DFT results

1. bare β-Si3N4 (0001) surface, C atom (bonded to 3 C) of intact adsorbed Ru(EtCp)2, areal coverage of 0.67 per square nanometer: r2SCAN ΔSCF on r2SCAN+rVV10 geometries (remark: its lab check passed, but had no case like this; the surface is metastable, as it has a lower form; partly dissociated, with a bond stretched by over 18%; less sure, as electrons probably drifted into a level that the hole pulls down) C 1s core ionization energy (relative to the vacuum level of the surface with no adsorbate, calibrated using one experimental peak) 290.15 eV
2. hydroxylated monoclinic HfO2(-111), with 2.3 terminal OH and 2.3 bridging OH per nm², C atom (in C11H19O2; bonded to 4 C; one of 2 alike) of reacted 2,2,6,6-tetramethyl-3,5-heptanedione (enol) (split into C11H19O2 (on Hf) and H (on O)), coverage 0.57 per nm²: r2SCAN ΔSCF on r2SCAN+rVV10 geometries (remark: its lab check passed, but had no case like this; other products may be lower) C 1s core ionization energy (relative to the vacuum level of the surface with no adsorbate, calibrated using one experimental peak) 290.55 eV